crystal & system & functional & remark & ΔH_298K for the reaction [eV] \\
\hline
reaction 4 Zn(C2H5)2(g) + MoCl4(g) → Mo(s) + 4 Zn(C2H5)Cl(g) + 4 C2H4(g) + 2 H2(g) & - & ωB97M-V with measured sublimation enthalpies & this method missed its lab check & -1.63 \\
reaction Rh(CH2CHCH2)(CO)2(g) + 1/4 N2H4(g) → Rh(s) + CH3CHCH2(g) + 2 CO(g) + 1/4 N2(g) & - & CCSD(T) with measured sublimation enthalpies & - & -0.31 \\
the reaction Ru(C6H6)(chd)(g) + 6 N2H4(g) → Ru(s) + 12 HCN(g) + 13 H2(g) & chd: 1,3-cyclohexadiene & CCSD(T) with measured sublimation enthalpies & - & 7.65 \\
reaction 1/2 [IrCl3]2(g) + 1/2 (CH3)2NNH2(g) → Ir(s) + HCN(g) + 3 HCl(g) & - & ωB97M-V with measured sublimation enthalpies & this method missed its lab check & -1.39 \\